HSE06 run on a-HfO2, Br_{i} center (remark: this method failed its lab check; a learned potential made the glass) finished: standard deviation of the (+1/0) charge transition level above the VBM across sites = 0.27 eV, standard deviation of the (0/-1) charge transition level above the VBM across sites = 0.44 eV, standard deviation of the (+1/-1) charge transition level above the VBM across sites = 0.25 eV
HSE06 run on a-Si4N2O5, Cl_{O} center (remark: this method failed its lab check in oxides; a learned potential made the glass; HSE06 spreads holes too much in silica; the carrier often lies away from the defect) finished: standard deviation of the (+1/0) charge transition level above the VBM across sites = 0.17 eV, standard deviation of the (0/-1) charge transition level above the VBM across sites = 0.45 eV, standard deviation of the (+1/-1) charge transition level above the VBM across sites = 0.25 eV